optB88-vdW//rev-vdW-DF2 predicts that the reaction cyclo[CCH(O)CH2CH2CCHCH2CH2]* → cyclo[CCCH2CH2CCH(O)CH2CH2]* + H* on Ir(100) (remark: the same calculation in rev-vdW-DF2 missed its lab check) has a barrier height from the adsorbed reactant to the transition state of 0.34 eV.

RPBE on r2SCAN+rVV10 geometries predicts that a shorted MIM structure with nitrogen-terminated TiN(111) plates and a (100)-oriented P42/nmc ZrO$_2$ dielectric (single-domain abrupt model, 8 cation planes, clamped to the polar phase's lattice, pseudocubic indices, fourfold axis in-plane along the polar phase's long axis, rock-salt TiN strained to the film) (remark: not checked against measurements; an electrode reconstructed) has a magnitude of the out-of-plane electric field in the film of 0.1 MV/cm.

rev-vdW-DF2 gives ε-TaN(10$\bar{1}$1), N-terminated, with one N at 0.8 Å depth replaced by Ga (optimized geometry has Ga off its nominal site) (remark: this method missed its lab check on pure metals) a Ga-for-N substitution energy relative to gas-phase GaH$_3$ less 3/2 H$_2$ (Ga source) and gas-phase NH$_3$ less 3/2 H$_2$ (N sink) of -0.18 eV and a segregation energy E$_{seg}$ with respect to the same type of site at a depth of 4.8 Å (negative if this site is favoured) of -5.86 eV.

PBEsol predicts that the band of the Ga-H stretch of GaH bonded to three N (2 modes per cell) at the reacting site before the step H* + H* → H2(g) (at two neighbouring top atoms (Ga-H and Ga-H); with H on three top atoms in four) on H-covered GaN(0001) (lateral cell size 1.0 nm²) has an average length of the stretching bonds of 1.554 Å.

harmonic transition-state theory on r2SCAN+rVV10//rev-vdW-DF2 predicts that the reaction Al(iPr-amd)(CH3)2* → Al(iPr-amd)(CH3)* + CH3* on Al-terminated θ-CuAl2(001) (iPr-amd: N,N'-diisopropylacetamidinate) (remark: the same calculation in rev-vdW-DF2 missed its lab check on barriers; the barrier may be too low, as DFT didn't follow the whole path) has a log10 of the reaction probability per gas-surface collision at 300 °C of -1.9.

r2SCAN+rVV10 predicts that the reaction B-N-H* + AlCl3 → B-N-AlCl2* + HCl (next cycle's ligand exchange; following N-H* + BCl3 → N-BCl2* + HCl and then N-BCl2* + NH3 → N-BCl(NH2)* + HCl and then N-BCl(NH2)* + NH3 → N-B(NH2)2* + HCl; the grafted B is bonded to one NH of the surface) on NH$_2$/NH-terminated β-Si$_3$N$_4$(0001) (6.0 and 6.0 nm⁻², respectively) (periodic cell with a 1.50 nm² cross section) has a post-reaction bond distance R(Al-N) of the newly formed bond of 1.79 Å.

LAK on r2SCAN geometries gives heavily doped β-Ga$_2$O$_3$ (C2/m) in which Ce occupies 1.67% of the Ga positions (N_Ce = 6.3×10²⁰ cm⁻³) (neutral dopants periodically arranged on sites with 6-fold oxygen coordination, undoped lattice constants from r2SCAN, SOC omitted) (remark: not checked against measurements; dopant states pin the Fermi level, so the carrier count is an estimate) a mean energy of the third-lowest majority-spin Ce f level in the conduction band (above the valence band edge) of 5.74 eV, a bottom of the third-lowest majority-spin Ce f level in the conduction band (above the valence band edge) of 5.64 eV, a top of the third-lowest majority-spin Ce f level in the conduction band (above the valence band edge) of 5.84 eV, a filling of the third-lowest majority-spin Ce f level in the conduction band of 0.0 % and a share on Ce of the third-lowest majority-spin Ce f level in the conduction band of 87 %.

r2SCAN+rVV10 gives the reaction O(surface) + 2 HCl(g) → 2 Cl(surface) + H2O(g) on initially bare Cu$_2$O(111), after replacing 4.8 O per nm² by 2 Cl each (lateral cell area of 1.24 nm²) (remark: not checked against measurements; a rebuilt layer, which a real surface needn't reach) a mean reaction energy between zero coverage and this coverage of -2.33 eV and a mean ΔE$_{rxn}$ from 2.4 nm⁻² up to this coverage of -1.91 eV.

r2SCAN+rVV10 gives wurtzite ZnO with 8.33% Na and 8.33% B on the cation sublattice (fully relaxed, single Zn$_{40}$Na$_4$B$_4$O$_{48}$ SQS, single domain) (remark: this method missed its lab check) a piezoelectric charge coefficient (d33) of 16.1 pm/V, a piezoelectric charge coefficient (d31) of -7.2 pm/V, a piezoelectric charge coefficient (d15) of -13.3 pm/V and a clamped-film piezoelectric coefficient d33,f along c of 8.49 pm/V.

r2SCAN ΔSCF gives a Ga atom (neighbours O at 1.87, 1.88, 1.90 and 1.92 Å; nearest metal Ga at 2.94 Å; 2.16 Å from the defect) at an O vacancy (charge +2; the missing O was bonded to 3 Ga; nearest metals Ga at 1.9 Å, Ga at 2.2 Å, Ga at 2.3 Å, Ga at 3.0 Å and Ga at 3.5 Å) in a-GaZnO (Ga:Zn = 5:1) (remark: not checked against measurements; a learned potential made the glass; without the cell's charged background, about 0.2 eV higher per unit of positive charge) a Ga 2p core-level shift (CLS) from the mean Ga binding energy in the pristine film of 0.56 eV.

HSE06 ΔSCF on r2SCAN geometries predicts that substitutional mercury on the gallium site in cubic gallium phosphide (charge -1, atom: P with 3 Ga at 2.32 Å and 1 Hg at 2.49 Å, 2.5 Å from the defect) (remark: such values missed their lab check, which had only other elements; one k-point can split like atoms by about 0.3 eV) has a P 2p BE shift vs. pristine crystal of -0.64 eV.

HSE06 predicts that substitutional boron on the magnesium site neighboring substitutional fluorine on the oxygen site in magnesium oxide (MgO) (space group Fm$\bar{3}$m) (charge -1, spin 1/2, about Cs symmetry, nucleus: B with 1 O at 1.41 Å and 3 Mg at 2.25 to 2.50 Å, part of the defect and with the most spin) has a boron-11 quadrupole coupling constant (QCC) of 4.12 MHz, an asymmetry parameter η of 0.24, a net unpaired spin inside the atomic Voronoi polyhedron of 0.641 electrons, a local s-channel spin population (PAW-sphere projection) of 0.056 electrons and an atomic p spin population ρ$_p$ (PAW sphere) of 0.310 electrons.

rev-vdW-DF2 gives the band of the bend of OH bonded to two Zn (the lower in wavenumber of 2 such; one mode per cell) at the reacting site after the step O-H* + O-AlMe2* → (O)2AlMe* + CH4 (earlier: AlMe3 monomer binds at O-H and loses Me as CH4) on amorphous InGaZnO$_4$ with 6.9 OH/nm² (lateral cell size 1.2 nm²) (remark: not checked against measurements; one small patch, and a learned potential made the glass; the product may have lower forms) an infrared intensity I$_⊥$ (per cell, field perpendicular to the surface plane) of 1.2 km/mol.

PBEsol on HSE06 geometries predicts that Li on Ga's site next to a vacancy of O in β-Ga2O3 (space group C2/m) (charge +2, spin 1, on the Ga site with 4 O at a mean 1.84 Å and the O site with 3 Ga at a mean 1.91 Å, about Cs symmetry, nucleus: Ga with 6 O at 1.94 to 2.12 Å, 3.45 Å from the atom with the most spin, mean of 2 alike) has a C$_Q$(⁶⁹Ga) of -19.5 MHz and a net unpaired spin inside the atomic Voronoi polyhedron of -0.001 electrons.

r2SCAN on r2SCAN+rVV10 geometries predicts that a surface Ti atom (bonded to 5 N, and to C of the adsorbate; 0.1 Å below the adsorbate-free surface's top heavy atom) beside intact adsorbed CF2 on pristine TiN (100) facet (adsorbed at an areal density of 0.86/nm²) has a ground-state Bader charge of Ti of 1.84 e and a Bader charge of Ti with the core hole (hole charge included) of 1.46 e.

r2SCAN+rVV10 predicts that a loss peak (mostly the O-H stretch of weakly hydrogen-bonded OH bonded to Si; the 3rd highest in wavenumber of 3 such) in the infrared difference spectrum (after less before, reacting groups only, field normal to the surface, 20 cm-1 line width) of the step O-MoOCl3* + NH3 → O-MoOCl2(NH2)* + HCl (earlier: MoOCl4 binds at O-H and loses Cl as HCl) on α-cristobalite SiO2(101) with 4.9 single silanols per nm² (1.6 nm² cell) (remark: such values missed their lab check in r2SCAN+rVV10; the product may have lower forms) has a harmonic wavenumber of 3729 cm⁻¹.

HISS predicts that B on Si's site with added H near the interface of pseudomorphic Si0.75Ge0.25 on Si(001) (7.6 Å into the Si0.75Ge0.25 from interface 1) (remark: one site in one model; not checked against measurements) has a passivation reaction energy relative to H$_2$ molecules, with the Fermi level at Si$_{0.75}$Ge$_{0.25}$ midgap (negative if exothermic) of 0.56 eV.

r2SCAN+rVV10 predicts that polar orthorhombic (Pca21) HfO$_2$ with In on 6.25% of the cation sites and compensating vacancies on 1.56% of the O sites (lattice-matched to the polar phase's (001) plane under +2% biaxial strain, own minimum-energy orientation, cation disorder from a single Hf$_{30}$In$_2$O$_{63}$ SQS) has a cell volume normalised by the number of cation sites of 34.00 Å^3 and a mean biaxial stress (tension positive) of 6.1 GPa.

binary-encounter-Bethe (BEB) theory on G0W0 levels//ωB97X-D3(BJ) gives gaseous GaH3 (name: gallium trihydride) (remark: not checked against measurements) an electron-impact total ionization cross section (TICS) at 12 eV of 0.135 Å², an electron-impact total ionization cross section (TICS) at 15 eV of 0.829 Å², an electron-impact total ionization cross section (TICS) at 20 eV of 1.97 Å², an electron-impact total ionization cross section (TICS) at 30 eV of 3.38 Å², an electron-impact total ionization cross section (TICS) at 50 eV of 4.41 Å² and an electron-impact total ionization cross section (TICS) at 70 eV of 4.57 Å².

rev-vdW-DF2 gives an ordered monolayer of the carboxylic acid C9H18O2 (R-COOH → RCOO* + ½ H2, R = octyl) on clean β-Mo$_2$N(001) (packing density 3.69 molecules/nm², 2 per supercell) (remark: not checked against measurements; r2SCAN+rVV10's magnetism here may be an artefact) a work function of the bare surface of 4.13 eV.

DD-PBE0 on HSE06 geometries predicts that substitutional silver on the silicon site in zinc-blende Si$_{0.5}$Ge$_{0.5}$ (an ordered alloy, charge +1, spin 1, about Cs symmetry, nucleus: Ge with 3 Si at 2.38 to 2.39 Å and 1 Ag at 2.52 Å, with the most spin) has a net unpaired spin inside the atomic Voronoi polyhedron of 0.248 electrons.

ωB97M-V//ωB97X-D3(BJ) gives the gas-phase dissociation CrCp(NH2) → CrCp + NH2 (remark: not checked against measurements) a bond dissociation energy at 0 K of 3.69 eV.

HSE06 on r2SCAN geometries predicts that an In atom (neighbours O at 2.18, 2.19, 2.19, 2.22, 2.23 and 2.23 Å; nearest metal Ga at 3.12 Å; 3.92 Å from the defect) at an O vacancy with one H 3.8 Å away (charge 0; as H on metal; the missing O was bonded to 1 In and 2 Ga; the metals nearest to the vacant site are In at 1.5 Å, Ga at 1.8 Å, Zn at 2.3 Å, Ga at 2.8 Å and Zn at 3.7 Å) in amorphous In-Ga-Zn oxide (In:Ga:Zn = 1:2:1) (remark: a learned potential made the glass; this form is never the stable one in HSE06) has a l = 0 component of the spin population in the atom's PAW augmentation sphere of -0.001 electrons, a p-electron spin moment of the atom within its PAW sphere of -0.001 electrons and a d contribution to the atomic spin moment inside the PAW sphere of 0.000 electrons.

PBEsol gives K/Nb co-doped perovskite CaTiO$_3$ (1 K_Ca + 1 Nb_Ti per 8 f.u.) (monodomain at 0 K and constant strain, one unstressed quasi-random configuration, SG P1, pseudocubic lattice parameters a ≤ b ≤ c) (remark: the same calculation in r2SCAN+rVV10 missed its lab check; the perovskite cell's tilts and polarity may come from its cation order; the cell is polar, so this may be a frozen ferroelectric's response; r2SCAN+rVV10 overestimates undoped CaTiO3's permittivity) a minimum principal static relative permittivity of 88.9, a middle eigenvalue of the static dielectric tensor of 190 and a largest eigenvalue of the static dielectric tensor of 235.

HSE06 gives Pd on Zr's site in monoclinic ZrO2 (space group P21/c) (charge -3, spin 1/2, about C1 symmetry, nucleus: O with 2 Zr at 1.96 to 2.05 Å and 1 Pd at 2.16 Å, 2.16 Å from the atom with the most spin) a ¹⁷O HFC principal value A$_{ii}$ (lowest in magnitude) of -47.2 MHz, a ¹⁷O HFC principal value A$_{ii}$ (second largest in magnitude) of -47.6 MHz, an oxygen-17 hyperfine interaction tensor eigenvalue farthest from zero of -69.0 MHz and a core spin-polarisation contribution to A$_{iso}$(¹⁷O) of 5.05 MHz.

r2SCAN gives H interstitial near the amorphous HfO$_2$/amorphous SiO$_2$ interface (host a-HfO$_2$, depth from interface 1: 0.1 Å, bonded neighbors: 1 O at q = +1, 1 Si at q = -1, Fermi level: VBM of a-HfO$_2$, reservoir: H$_2$ molecules) (remark: one site in one model; includes a wider rearrangement of the stack; not converged with the cell's size; not checked against measurements) a ΔH$_f$ (q = -1) of 3.44 eV.

HSE06 on r2SCAN geometries predicts that an O atom (bonded to 3 In; 3.10 Å from the defect) at an O vacancy holding one H (charge -1; as H on metal; the missing O was bonded to 2 In and 1 Ga; nearest metals Ga at 1.9 Å, In at 2.2 Å, In at 2.3 Å, In at 3.0 Å and In at 3.6 Å) in a-InGaO (In:Ga = 2:1) (remark: such values missed their lab check; a learned potential made the glass; it may ionize in a larger cell; metals trap two of the electrons, and in HSE06 such forms are almost never as stable as charge +1; includes a lasting rearrangement of the glass) has a ¹⁷O quadrupolar coupling constant C_Q of 6.44 MHz.

optB86b-vdW on r2SCAN geometries gives substitutional iridium on the boron site in hafnium diboride (HfB$_2$) (space group P6/mmm) (remark: not checked against measurements; may not be converged with the cell's size) a dissolution energy of Ir with elemental bulk Ir and B as reference states of 4.89 eV.

RPBE//rev-vdW-DF2 gives HCOO adsorbate on Ru(10$\bar{1}$5) predosed with 0.6 p-cymene per square nanometre (1.69 nm² cell, cymene: p-cymene) (remark: the same calculation in rev-vdW-DF2 missed its lab check on clean surfaces; the search may have missed a lower arrangement of the layer) a ΔE$_f$ (vs. H$_2$O(g), CH$_4$(g), H$_2$(g)) of 0.97 eV.

r2SCAN predicts that wurtzite CdS (P63mc) with Br on 6.25% of the S sites (1.2×10²¹ cm⁻³) (periodic array of neutral dopants, at the undoped r2SCAN+rVV10 lattice, no spin-orbit coupling) (remark: the same calculation in HSE06 missed its lab check) has an absorption-edge blueshift of the pristine host in the rigid-band approximation (RBA) at equivalent electron doping of 1.576 eV, an optical effective mass of the undoped host in the rigid-band approximation at the same electron concentration of 0.508 mₑ and a bare plasma energy for the same number of electrons in the rigid bands of the undoped host of 1.84 eV.

r2SCAN+rVV10 gives a zero-bias junction of FE HfO$_2$(001) (Pca2_1) with Ti-terminated TiN(111) on both sides (8 cation planes thick, rock-salt TiN strained to fit the film, abrupt single-domain model, polarization counted from cubic fluorite, with 1/2 O removed and 1/2 F added for each outermost cation at its top interface, polarized away from the top interface) (remark: the same calculation in HSE06 missed its lab check) an electron injection barrier at the electrode from which the polarization points away of 1.34 eV, an electron Schottky barrier height with polarization pointing toward the interface of 1.29 eV, a p-type SBH (polarization away from the interface) of 3.64 eV and an E$_F$ − E$_V$ at the interface that the polarisation points towards of 3.69 eV.

r2SCAN molecular dynamics gives the recoil ejection of OH from the surface of hydroxylated α-Al2O3(0001), with 5.1 terminal OH and 5.1 bridging OH per nm² (one run with OH recoiling as a unit at an initial 6.835 eV along the outward normal, bound to the surface by 1 O–Al bond, its O starting 0.61 Å below the uppermost atom, 1.37 nm² supercell at 0 K) an upward displacement of the OH after 6.39 fs of 0.53 Å, an upward displacement of the OH after 14.08 fs of 1.05 Å, an upward displacement of the OH after 23.03 fs of 1.52 Å, an upward displacement of the OH after 36.53 fs of 2.05 Å and an upward displacement of the OH after 51.53 fs of 2.52 Å.